First-principles data

At the hybrid DFT (HSE06) level, Ti4CSb2 (space group I4/mmm) (remark: doubtful: it includes the strain energy of another functional's geometry) shows a ΔEf of -0.6 eV atom⁻¹.
At the r²SCAN+D3(BJ)-ATM level, La2Zn2AsSbO2 (space group P4mm) (remark: doubtful: it includes the strain energy of another functional's geometry) shows a ΔEf of -2.0 eV atom⁻¹.
According to MACE-MPA-0 (machine-learned potential), CrAsSe (space group P213) has a ΔEf of -0.2 eV atom⁻¹.
At the hybrid DFT (HSE06) level, Ta4NbGe3 (space group I4/mcm) (remark: doubtful: it includes the strain energy of another functional's geometry) shows a ΔEf of -0.5 eV atom⁻¹.
At the DFT (PBEsol) level, Cd3Zn2S3Te2 (space group Cm) shows a ΔEf of -0.5 eV atom⁻¹.
At the hybrid DFT (HSE06) level, Rh4Ni (space group Immm) (remark: doubtful: it includes the strain energy of another functional's geometry) shows a ΔEf of 0.1 eV atom⁻¹.
At the DFT (r2SCAN) level, the Mn-Ni-Pd-Cu compound Mn4Ni5PdCu2 (space group I4mm) shows a ΔEf of -0.2 eV atom⁻¹.
At the DFT (PBEsol) level, SrLaCoH6 (space group F-43m) shows a ΔEf of -0.5 eV atom⁻¹.
According to DFT (r2SCAN), LaYBiTe (space group R3m) has a ΔEf of -1.5 eV atom⁻¹.
At the r²SCAN+rVV10 level, Hf2Pt3S7Se3 (space group Cm) (remark: doubtful: it includes the strain energy of another functional's geometry) shows a ΔEf of -0.9 eV atom⁻¹.
At the DFT (r2SCAN) level, Pt2NiGe4 (platinum nickel germanide) (space group R-3m) shows a ΔEf of -0.3 eV atom⁻¹.
At the SOGGA level, Ba2Pt6AlP (barium platinum aluminum phosphide) (space group R-3m) (remark: doubtful: it includes the strain energy of another functional's geometry) shows a ΔEf of -0.7 eV atom⁻¹.
At the PET-OMat-S (machine-learned potential) level, Sb2CrS6 (space group C2/m) (remark: doubtful: it includes the strain energy of another functional's geometry) shows a ΔEf of -0.3 eV atom⁻¹.
At the hybrid DFT (HSE06) level, Bi2Si3O9 (space group P63/m) (remark: doubtful: it includes the strain energy of another functional's geometry) shows a ΔEf of -2.4 eV atom⁻¹.
According to hybrid DFT (HSE06), Mg3V2O8 (space group Cmce) (remark: doubtful: it includes the strain energy of another functional's geometry) has a ΔEf of -2.7 eV atom⁻¹.
At the r²SCAN+rVV10 level, gamma2-Mn5Al8 (remark: doubtful: it includes the strain energy of another functional's geometry) shows a ΔEf of -0.2 eV atom⁻¹. Measurements on it find a formation enthalpy of -40.8 kcal/mol (298 K).
According to DFT (PBEsol), In2SnO5 (indium tin oxide) (space group Cmcm) has a ΔEf of -1.6 eV atom⁻¹.
At the DFT (r2SCAN) level, the La-Ag-Zn-Al compound La4AgZn2Al (space group C2/m) shows a ΔEf of -0.3 eV atom⁻¹.
At the DFT (r2SCAN) level, YMnAu4 (space group P4/mmm) shows a ΔEf of -0.6 eV atom⁻¹.
According to r²SCAN+D3(BJ), Te4O4Se3S (space group Cm) has a ΔEf of -0.5 eV atom⁻¹.
At the rev-vdW-DF2 level, Si5C3 (space group I-42m) shows a ΔEf of 0.1 eV atom⁻¹.
At the MACE-MPA-0 (machine-learned potential) level, Cs2CdPbO4 (cesium cadmium lead oxide) (space group P2/m) shows a ΔEf of -1.2 eV atom⁻¹.
At the hybrid DFT (HSE06) level, Mg3PdZn (space group C2/m) (remark: doubtful: it includes the strain energy of another functional's geometry) shows a ΔEf of -0.4 eV atom⁻¹.
At the MS1 level, PdAu5InSb (space group Amm2) shows a ΔEf of -0.1 eV atom⁻¹.
According to DFT (PBEsol), NiCu4Ag2Zn (space group P4/mmm) has a ΔEf of 0.1 eV atom⁻¹.
At the DFT (LDA) level, TiBiO4 (titanium bismuth oxide) (space group Cmcm) (remark: doubtful: it includes the strain energy of another functional's geometry) shows a ΔEf of -2.3 eV atom⁻¹.
At the DFT (PBEsol) level, the Pt-Ag compound Pt3Ag (space group R-3m) shows a ΔEf of 0.0 eV atom⁻¹.
According to vdW-DF3-opt2, SrAuCuSi2 (space group I-4m2) (remark: doubtful: it includes the strain energy of another functional's geometry) has a ΔEf of -0.4 eV atom⁻¹.
According to DFT (r2SCAN), Ti3CoPd2 (space group P4/mmm) (remark: doubtful: it relaxed to a cell whose proportions differ from the given one's by over 8%) has a ΔEf of -0.5 eV atom⁻¹.
According to r²SCAN+rVV10, the Co-Au-Sn compound CoAuSn4 (space group P4/mmm) has a ΔEf of 0.0 eV atom⁻¹.
According to mBEEF, the Ru-Rh compound RuRh4 (space group I4/m) (remark: doubtful: it includes the strain energy of another functional's geometry) has a ΔEf of 0.0 eV atom⁻¹.
According to DFT (PBEsol), the Pd-Cu-Au compound PdCu2Au2 (space group C2/m) has a ΔEf of -0.1 eV atom⁻¹.